Computed values

transition-state theory on r²SCAN+rVV10 predicts that bis(ethylcyclopentadienyl)ruthenium adsorbed on a full inhibitor layer of 1,3-dimethylimidazol-2-ylidene (bound by IMe → C5H7N2* + ½ H2; 3.8 per nm²) on bare (0001) face of ruthenium (surface cell area 1.57 nm²) (remark: not checked against measurements; with estimated vibrations) has an Arrhenius activation energy of molecular desorption at 250 °C of 0.63 eV, a log10 A (s⁻¹), molecular desorption, 250 °C of 18.2, a log10(k_des/s⁻¹) for molecular desorption at 150 °C of 10.7 and a log10(k_des/s⁻¹) for molecular desorption at 250 °C of 12.2.

r²SCAN+rVV10 predicts that the etch step (*CH2)(*O)2SiF + HF(g) → (*CH2)(*O)SiF2 + *OH (HF breaking the Si-O back bond; CH2 in place of one of the site's O neighbours) on SiO2(101) surface in the α-cristobalite phase with a silanol number of 4.9 OH/nm² (single silanols) (cell area 1.63 nm²) has a Si-F distance at the transition state (a bond that the reaction forms) of 1.92 Å, a O-H distance at the transition state (a bond that the reaction forms) of 1.08 Å, a scissile F–H bond length in the transition structure of 1.31 angstrom, a scissile Si–O bond length in the transition structure of 1.77 angstrom and a TS imaginary frequency (lower bound) of 399 cm^-1.

r²SCAN on HSE06 geometries gives the P_Si–V_C complex in 4H-silicon carbide (P6_3mc) (4H polytype, charge 0, spin 1/2, on the quasi-cubic site of C and the quasi-cubic site of Si, about Cs symmetry, nucleus: C with 1 P at 1.86 Å and 3 Si at 1.89 to 1.91 Å, 4.78 Å from the atom with the most spin) (remark: in a test radical the isotropic part was over 25% off the all-electron value) an isotropic HFCC for ¹³C of 11.8 MHz and an anisotropic ¹³C HFC A_aniso (A∥ = A_iso + 2A_aniso) of 2.00 MHz.

HSE06 on r²SCAN geometries gives an O atom (neighbours Zn at 2.06 Å (which has 4 O), In at 2.09 Å (6 O), In at 2.22 Å (5 O), In at 2.29 Å (7 O); 3.32 Å from the defect) at an O vacancy (charge +1; the missing O was bonded to 1 In and 2 Zn; nearest metals In at 2.0 Å, Zn at 2.1 Å, Zn at 2.2 Å, In at 3.3 Å and Ga at 3.5 Å) in amorphous In-Ga-Zn oxide (In:Ga:Zn = 3:1:2) (remark: a learned potential made the glass; this form is never the stable one in HSE06) a s-orbital spin population in the atom's PAW sphere of 0.004 electrons and an atomic p spin population (PAW sphere) of 0.039 electrons.

optB88-vdW//PBE0-D3(BJ) predicts that the gas-phase reaction Al(iPr-amd)(CH3)2 → Al(iPr-amd)(CH3) + CH3 (iPr-amd: N,N'-diisopropylacetamidinate) (remark: not checked against measurements) has a molar reaction enthalpy at 298 K of 339.1 kJ/mol.

r²SCAN-D4//ωB97X-D3(BJ) gives the gas-phase dissociative electron attachment e⁻ + BMe2(NEtMe) → BMe(NEtMe) + CH3⁻ (remark: not checked against measurements) a thermochemical onset at 0 K of 4.10 eV.

harmonic transition-state theory on rev-vdW-DF2 predicts that the reaction Cu(hfac)2* → Cu(hfac)* + hfac* on Al-terminated θ-CuAl2(001) (hfac: hexafluoroacetylacetonate) (remark: this method missed its lab check on barriers; it probably has a faster way to split) has a log10 kf(200 °C) in s⁻¹ of 8.5, a log10 kf(300 °C) in s⁻¹ of 9.1, a log10 kf(400 °C) in s⁻¹ of 9.6 and a log10 of the reactive sticking probability at 300 °C of 0.0.

PBEsol predicts that a rutile TiO2 supercell (8 formula units) with 1 Pb and 2 Ta substituting for Ti atoms (lowest-energy configuration found, relaxed at zero stress, space group Cm, ideal rutile axes a ≤ b, single domain, clamped, 0 K) (remark: the same calculation in r2SCAN+rVV10 missed its lab check; the cell is polar, so this may be a frozen ferroelectric's response; undoped rutile TiO2 comes out much too soft) has an average static permittivity ⟨εs⟩ of 33.0, an εa(0) of 29.6, a static relative permittivity along the b axis of 29.6 and an εc(0) of 39.7.

rev-vdW-DF2 predicts that CH3OH* → CH2OH* + H* on Rh(111) precovered with 7.0 Cl/nm² (supercell area of 1.01 nm²) has a dTS(C-H), breaking bond of 1.54 angstrom, a transition-state imaginary-mode wavenumber with immobile slab atoms, sign dropped of 896 cm^-1, a total net Bader charge of the adsorbed species in the TS geometry of 0.13 e and a zero-point energy correction to the forward activation energy of -0.16 eV.

r²SCAN on r²SCAN+rVV10 geometries predicts that a surface Si atom (bonded to 3 Si, and to F of the adsorbate; level with the adsorbate-free surface's top heavy atom; one of 2 alike) beside reacted XeF2 (split into Xe (with no bond to the surface) and 2 × F (on Si)) on H-terminated Si(110) (one H per top-layer Si atom) (adsorbed at a surface density of 0.80 × 10¹⁴ per cm²) (remark: other products may be lower) has a ground-state Bader charge of Si of 0.83 e and a final-state Bader charge of Si, including the core-hole charge of -0.35 e.

r²SCAN+rVV10 predicts that a (100) slab in vacuum with 6 cation layers cleaved from bulk rock-salt ZnO (space group Fm-3m) (nothing adsorbed on either face) (remark: not checked against measurements) has a separation of cation layers 1 and 2 (layer 1 outermost, mean of the two faces) of 2.092 angstrom, a separation of cation layers 2 and 3 (layer 1 outermost, mean of the two faces) of 2.141 angstrom and a separation of cation layers 3 and 4 (layer 1 outermost, mean of the two faces) of 2.126 angstrom.

r²SCAN+rVV10 gives a parallel bilayer of GaSe-type AlTe on InSe sliding from AbbA BccB to AbbA CaaC stacking (bottom-up stacking notation, uppercase anions, strained into a commensurate 1×1 cell) (remark: not checked against measurements) an a of 4.042 angstrom, an ε_biax(InSe layer) of 0.93 %, a biaxial strain of the GaSe-type AlTe layer of -0.86 %, a change in electrostatic potential difference across the slab (vacuum above minus vacuum below) of 19.6 mV, a reversible 2D polarisation P⊥ (half the absolute change in perpendicular dipole moment per unit area) of 0.087 pC/m and an interlayer binding energy (in AbbA BccB stacking) of 14.52 meV/Å².